amorphous Ga2O3, Ga atom (bonded to 5 O; to 4 O without the defect; 2.42 Å from the defect) at interstitial H (charge -1; as a hydroxyl; nearest metals Ga at 2.4 Å, Ga at 2.4 Å, Ga at 2.5 Å, Ga at 2.8 Å and Ga at 3.2 Å); LAK on r2SCAN geometries (remark: such values missed their lab check; a learned potential made the glass; metals trap two of the electrons, and in HSE06 such forms are almost never as stable as charge +1; includes a lasting rearrangement of the glass); quadrupole coupling C_Q of ⁷¹Ga 22.7 MHz
amorphous InGaZnO4, Ga atom (bonded to 5 O; 3.80 Å from the defect) at an O vacancy holding one H (charge -1; as H on metal; the missing O was bonded to 1 In, 1 Ga and 1 Zn; nearest metals In at 1.9 Å, Ga at 2.1 Å, Zn at 2.1 Å, Ga at 2.8 Å and Ga at 3.2 Å); LAK on r2SCAN geometries (remark: such values missed their lab check; a learned potential made the glass; it may ionize in a larger cell; metals trap two of the electrons, and in HSE06 such forms are almost never as stable as charge +1); quadrupole coupling C_Q of ⁷¹Ga -17.9 MHz
a-InGaZnO (In:Ga:Zn = 1:3:2), Ga atom (bonded to 4 O; 2.75 Å from the defect) at interstitial H (charge -1; as a hydroxyl; nearest metals Ga at 2.4 Å, Ga at 2.5 Å, Ga at 2.5 Å, Ga at 2.7 Å and In at 3.3 Å); HSE06 on r2SCAN geometries (remark: such values missed their lab check; a learned potential made the glass; it may ionize in a larger cell; metals trap two of the electrons, and in HSE06 such forms are almost never as stable as charge +1); quadrupole coupling C_Q of ⁷¹Ga 17.3 MHz